Calculated properties

- thermal ALD of CoSi on Co/Si-terminated CoSi(100) from Co(acac)2, then Si2Cl6, then H2, doses: 10 Pa for 2 s then 100 Pa for 10 s then 100 Pa for 10 s, with 5 s purges, acac: acetylacetonate: a mean-field microkinetic model on RPBE//rev-vdW-DF2 (worse than guessing on published processes) (remark: this model missed its lab check; growth from the precursor alone may be false; the model has no sink for the precursor's carbon, so any that stays limits growth; some by-products' volatility is assumed; no growth of CoSi; that may be false, as this functional puts deposition too far uphill) net Co growth per cycle (100 °C) 0.00 atoms/nm², net Si growth per cycle (100 °C) 0.00 atoms/nm², net Co growth per cycle (200 °C) 0.00 atoms/nm², net Si growth per cycle (200 °C) 0.00 atoms/nm², net Co growth per cycle (300 °C) 0.00 atoms/nm², net Si growth per cycle (300 °C) 0.00 atoms/nm²
- thermal AB-cycle ALD of CoSi2 (A = Co(CO)3(NO), B = SiH3N(CH3)2) on Si-terminated CoSi2(111), doses: 10 Pa for 2 s then 100 Pa for 10 s, with 5 s purges: a mean-field microkinetic model on optB88-vdW//rev-vdW-DF2 (worse than guessing on published processes) (remark: this model missed its lab check; the model has no sink for the precursor's carbon, so any that stays limits growth; saturation is unsure, as dense layers rebuild the surface; no growth of CoSi2, with solid Si3N4 favoured; that may be false, as this functional puts deposition too far uphill; not yet steady) net Co growth per cycle (200 °C) 0.013 atoms/nm², net Si growth per cycle (200 °C) 0.026 atoms/nm², net Co growth per cycle (300 °C) 0.047 atoms/nm², net Si growth per cycle (300 °C) 0.093 atoms/nm²